Calculations on Ho8Cr7WO32 [I222] with r2SCAN+U yield a bulk modulus K of 143 GPa.

Calculations on UBr3F [C2/m] with r2SCAN+D4 yield a theoretical lowest direct bandgap of 1.16 eV.

With r2SCANh, we obtain for Ag8InGa7Se8S8 [P1] (anion: S) a hydrolysis reaction energy ΔE for H2S generation of 0.03 eV per H₂O.

Calculations on Ba3(BO3)(PO4) [P6_3mc] with HSE06 yield a theoretical energy band gap of 5.00 eV.

Calculations on La2Pd2Ga [P4/mbm] with r2SCAN yield a bulk modulus K of 74 GPa.

Calculations on dipotassium trimolybdate [C2/c] with HSE06 yield a ΔE_f of -2.04 eV atom⁻¹.

Calculations on La on Ba's site in Ba2Lu(BO3)2Cl [P21/m] with the study of a defect in HSE06 (with r2SCAN+rVV10's lattice and size correction) yield an acceptor transition level of the defect above the valence band maximum (HSE06) of 5.59 eV, a HSE06 trap depth of the deepest defect level, relative to the nearest band edge of 0.79 eV and a HSE06 dopant donor ionization energy E_C − E_D of 0.79 eV.

With r2SCAN, we obtain for Rh3Sn4(011) [Pnma] a γ_surf of 0.99 J m-2.

With r2SCAN, we obtain for In8Tc(PF6)7F6 [P1] (remark: the magnetic order is undecided) a magnetization M of 0.03 Bohr magnetons per atom.

Calculations on MgVSi2O6 [C2/c] with r2SCAN yield a density of 3.67 g cm⁻³, an E_hull (compound itself excluded from the hull) of 25 meV/atom and a cohesive energy per atom of 6.16 eV atom⁻¹.

Calculations on yttrium zirconate [Fd-3m] with r2SCAN+rVV10 yield an average volume per atom of 13.0 Å³/atom.

Calculations on HgZnO2 [C2/c] with r2SCAN yield a ΔE_f of -0.96 eV atom⁻¹.

With r2SCAN+rVV10, we obtain for Sn24Ge7WTe32 [R3m] a max. atomic moment of 2.14 Bohr magnetons, a volume magnetization μ_0M of 0.02 T, a magnitude of the spin polarization at the Fermi level of 79 % and an E(lowest non-FM order) − E(FM) of 30 meV per magnetic atom.

Calculations on Ba7CaNb4V4O24 [Cm] (element: Ca) with harmonic phonons (r2SCAN+U, with PBEsol+U's Born charges) yield a minimum Γ-point optical phonon frequency using r2SCAN with a Hubbard U correction (imaginary modes negative) of 30 cm⁻¹, a highest Γ-point phonon frequency without LO-TO splitting (r2SCAN+U) of 766 cm⁻¹, a wavenumber of the softest cell-doubling mode from r²SCAN+U (negative when imaginary) of 32 cm⁻¹, a largest imaginary phonon frequency (r2SCAN+U, reported as negative, 0 if none) of 0 cm⁻¹, a maximum phonon frequency ω_max calculated with r²SCAN+U of 766 cm⁻¹ and an average phonon frequency (r2SCAN+U) of 315 cm⁻¹.

With r2SCAN, we obtain for Mn3CrS6 [R-3] an average volume per atom of 18.2 Å³/atom.

Calculations on Ba3Pt4As4(017) [Immm] with r2SCAN yield a γ_surf of 0.47 J m-2.